Computed values

crystal & case & method & remark & result \\
\hline
Tl impurity in Ti & - & r2SCAN & - & dγ_SF/dc -27.051 mJ/m² per at.%; γ$_{SF}$ of the pure metal 349.498 mJ/m²; misfit volume ΔV 4.561 Å3 \\
P42/mnm SnO2(100) on Pnma CaSnO3(001) & - & r²SCAN+rVV10 & - & work of separation 2.71 J m-2; shortest interfacial contact distance 2.01 Å; interfacial dipole 2.00 eV \\
a-Zr$_{0.7}$Lu$_{0.3}$O$_{1.85}$/GaN heterojunction & - & r²SCAN with hybrid band edges & a learned potential made the glass & VBO (barrier for holes from the semiconductor into the insulator) 1.062 eV \\
tetragonal Zr$_{3}$Si(100)/rhombohedral RbLaO$_{2}$(10-14) interface & - & r²SCAN+rVV10 & - & shortest interfacial contact distance 2.09 Å; interfacial dipole 3.31 eV \\
I4/mmm Sr4As2O(001) on Ia-3 Mg3P2(110) & - & r²SCAN+rVV10 & - & work of separation 0.82 J m-2; shortest interfacial contact distance 2.57 Å; interfacial dipole -0.93 eV \\
α-CaF$_{2}$(111)/rhombohedral Sb$_{2}$Te$_{3}$(0001) interface & - & r²SCAN+rVV10 & - & work of separation 0.21 J m-2; shortest interfacial contact distance 3.25 Å; interfacial dipole -0.16 eV \\
NbC on top of GaSb(001) & - & r2SCAN & - & specific interface energy γ$_{i}$ 1.19 J m-2 \\
bct In(110)/monoclinic Y$_{2}$Si$_{2}$O$_{7}$(110) interface & - & r²SCAN+rVV10 & - & shortest interfacial contact distance 2.36 Å; interfacial dipole 0.44 eV \\
O in place of As at the interface of ErAs(001) on GaAs(001), ending in As & 1.56×10¹⁴ per cm² & HSE06 & the Fermi level reaches a band edge; a coarse k-mesh; a lone dopant may differ; an idealized interface; the same calculation in r2SCAN failed its lab check on Si and Ge & ΔΦ$_{Bn}$ (doped − undoped) -0.03 eV \\
Mo8P5 on SiGe(001) & - & r²SCAN with HSE06 band edges & this method failed its lab check & barrier height Φ$_{Bn}$ 0.84 eV; barrier height Φ$_{Bp}$ 0.20 eV \\
orthorhombic BiTaO$_{4}$(010) with a hexagonal WS$_{2}$(0001) overlayer & - & r²SCAN+rVV10 with HSE06 band edges & - & ΔE$_{v}$ (film relative to the substrate) 0.40 eV; ΔE$_{c}$ (film relative to the substrate) -2.31 eV \\
cubic RbI(110) with an orthorhombic LaOS(201) overlayer & - & r²SCAN+rVV10 with HSE06 band edges & - & ΔE$_{v}$ (film relative to the substrate) 1.47 eV; ΔE$_{c}$ (film relative to the substrate) -0.62 eV \\
Re on ZnO(10-10) & - & r2SCAN & - & specific interface energy γ$_{i}$ 2.36 J m-2 \\
In0.4375Ga0.5625As0.9375P0.0625/In0.5625Al0.4375As on InP(001) & - & HSE06 with spin–orbit coupling & - & ΔE$_{c}$ (second layer relative to the first layer) 0.387 eV; ΔE$_{v}$ (first layer relative to the second layer) 0.222 eV; calculated band gap of the first layer 0.684 eV; calculated band gap of the second layer 1.293 eV \\
tetragonal Mo$_{2}$N(001)/cubic CaSe(100) interface & - & r²SCAN+rVV10 & - & shortest interfacial contact distance 2.47 Å; interfacial dipole 1.07 eV \\
NbPtSi on top of GaN(0001) & - & r2SCAN & - & specific interface energy γ$_{i}$ 2.15 J m-2 \\